formula; symmetry; system; method; remark; result
Tl₂Ti₂O₇; No. 12; -; r²SCAN+D3(BJ)-ATM; -; "hole mass (harmonic mean over directions) 1.418 m_e; highest zone-centre vibration of the computed cell 854.2 cm⁻¹"
Zr₂Co₂BiSb; No. 115; 1/1 SL; DFT (PBEsol); -; "hole mass (harmonic mean over directions) 1.246 m_e; shear modulus (Hill average) 77.51 GPa; Young's modulus (Hill average) 196.7 GPa; Poisson's ratio (Hill average) 0.269; longitudinal speed of sound in a polycrystal 5.129 km/s; transverse speed of sound in a polycrystal 2.883 km/s"
Cd₃AsBr₃; No. 6; -; r²SCAN+D3(BJ); -; hole mass (harmonic mean over directions) 0.285 m_e
Sc3Br2ClI6; Cm; -; vdW-DF3-opt2; doubtful; hole mass (harmonic mean over directions) 1.773 m_e
K₂Li₂TiSe₄; No. 21; -; SCAN+rVV10; -; hole mass (harmonic mean over directions) 0.837 m_e
cubic perovskite CsHgF₃; -; (111) in-plane biaxial strain of -3.6%, no out-of-plane cell relaxation; GLLB-SC; doubtful; hole mass (harmonic mean over directions) 0.893 m_e
MgCd₂Zn₅S₈; No. 156; -; AK13; -; hole mass (harmonic mean over directions) 0.945 m_e
CsRbCaI₄; No. 107; -; HLE17; -; hole mass (harmonic mean over directions) 2.365 m_e
In₂Al₅As₅Sb₂; No. 160; -; DFT (r2SCAN); -; hole mass (harmonic mean over directions) 0.214 m_e
SrGe₂Cl₆; No. 12; -; rVV10; doubtful; hole mass (harmonic mean over directions) 2.114 m_e
Li₂PbGeSe₂S₂; No. 42; -; MS0; -; "hole mass (harmonic mean over directions) 0.472 m_e; energy of mixing from Li2PbGeSe4 and Li2PbGeS4 in the I-42m structure 6.296 meV/atom"
Cs3RbHFBr2; Pm; -; DFT (r2SCAN); doubtful; hole mass (harmonic mean over directions) 2.478 m_e
ordered ZrS₁.₅Se₀.₅; No. 164; -; rVV10; -; "hole mass (harmonic mean over directions) 0.606 m_e; shear modulus (Hill average) 23.59 GPa; Young's modulus (Hill average) 58.52 GPa; elastic constant C11 124.2 GPa; elastic constant C12 26.35 GPa"
Mg₃Hf₃Ir₃In₂Ga; No. 44; -; DFT (r2SCAN); doubtful; hole mass (harmonic mean over directions) 0.563 m_e
CsLuO₂; No. 194; -; DFT (PBEsol); -; "hole mass (harmonic mean over directions) 1.081 m_e; shear modulus (Hill average) 48.69 GPa; Young's modulus (Hill average) 124.2 GPa; elastic constant C11 201.7 GPa; elastic constant C12 58.32 GPa"
CsRb₃AuBr₃; No. 38; -; BEEF-vdW; doubtful; hole mass (harmonic mean over directions) 4.906 m_e